Simulation summary

crystal & symmetry & system & theory & remark & result \\
\hline
Al$_6$CoRh$_2$Ru$_3$ & Immm & - & r²SCAN+rVV10 & - & D(E) averaged from about 0.4 eV below to about 0.4 eV above E$_F$ 0.369 states/eV per atom \\
ordered Hf$_{0.25}$Zr$_{0.25}$Ti$_{0.5}$N & P4mm & - & r²SCAN+SOC & - & D(E) averaged from about 0.4 eV below to about 0.4 eV above E$_F$ 0.385 states/eV per atom \\
WNb$_2$TiC$_2$ & Pm & silicon incorporated on the carbon sublattice (next to 5 Nb and 1 Ti), 1 in 8 & HSE06 & - & D(E) averaged from about 0.4 eV below to about 0.4 eV above E$_F$ 0.344 states/eV per atom \\
TaNiSr$_2$O$_6$ & I4/m & - & r2SCAN & - & D(E) averaged from about 0.4 eV below to about 0.4 eV above E$_F$ 0.154 states/eV per atom; spin polarisation near the Fermi level 95.12 %; maximum local spin moment 1.036 μB \\
GaIrBaO$_6$ & P312 & - & r2SCAN & - & D(E) averaged from about 0.4 eV below to about 0.4 eV above E$_F$ 0.570 states/eV per atom \\
Al$_4$Au$_8$Y & P$\bar{1}$ & - & PBEsol & - & D(E) averaged from about 0.4 eV below to about 0.4 eV above E$_F$ 0.341 states/eV per atom \\
RuCu3S4 & I-42m & neutral S-on-Ru antisite, 32-atom cell & PBEsol & - & D(E) averaged from about 0.4 eV below to about 0.4 eV above E$_F$ 0.452 states/eV per atom \\
WNb$_3$Si$_2$C$_6$ & P3m1 & neutral carbon vacancy (site 1 of 6), 36-atom cell & PBEsol & - & D(E) averaged from about 0.4 eV below to about 0.4 eV above E$_F$ 0.480 states/eV per atom \\
Fe5Pt4Ni4 & P-1 & Co substituting for Fe (next to 4 Fe, 3 Ni and 5 Pt), 1 in 10 & HSE06 & - & D(E) averaged from about 0.4 eV below to about 0.4 eV above E$_F$ 0.328 states/eV per atom; spin polarisation near the Fermi level -33.73 %; cell spin magnetic moment 41.2 μB; maximum local spin moment 3.443 μB \\
Co6Ga4SnGe3 & C2 & - & PBEsol & doubtful: it relaxed to a cell whose proportions differ from the given one's by over 8% & D(E) averaged from about 0.4 eV below to about 0.4 eV above E$_F$ 0.599 states/eV per atom; ΔE$_{mix}$ vs. Immm Co$_3$Ga$_2$Ge$_2$ and Immm Co$_3$Ga$_2$Sn$_2$ 11.68 meV/atom \\
Ga$_{12}$PdY$_4$ & Im$\bar{3}$m & scandium incorporated on the yttrium sublattice, 12.5% Sc & LDA & doubtful & D(E) averaged from about 0.4 eV below to about 0.4 eV above E$_F$ 0.262 states/eV per atom \\
Al$_8$RhY$_2$ & P4/mmm & zinc incorporated on the aluminum sublattice (site 3 of 3), 12.5% Zn & HSE06 & - & D(E) averaged from about 0.4 eV below to about 0.4 eV above E$_F$ 0.244 states/eV per atom \\
TaMoCuAl₈ & Cm, no. 8 & neutral Mo on the Al site (MoAl) (next to 7 Al, 3 Cu and 2 Mo), 33-atom cell & r²SCAN+SOC & - & D(E) averaged from about 0.4 eV below to about 0.4 eV above E$_F$ 0.318 states/eV per atom \\
FeLa$_2$Ge$_4$ & Amm2 & neutral germanium vacancy (site 1 of 4), 35-atom cell & r2SCAN & - & D(E) averaged from about 0.4 eV below to about 0.4 eV above E$_F$ 0.482 states/eV per atom; spin polarisation near the Fermi level -25.42 %; cell spin magnetic moment 13.47 μB; maximum local spin moment 2.579 μB \\
Cu$_2$PdSc$_8$ & C2/m & silver incorporated on the copper sublattice, 12.5% Ag & PBEsol & - & D(E) averaged from about 0.4 eV below to about 0.4 eV above E$_F$ 0.999 states/eV per atom \\
Sn$_3$PdLa$_4$ & Pmm2 & - & r²SCAN+SOC & - & D(E) averaged from about 0.4 eV below to about 0.4 eV above E$_F$ 0.794 states/eV per atom \\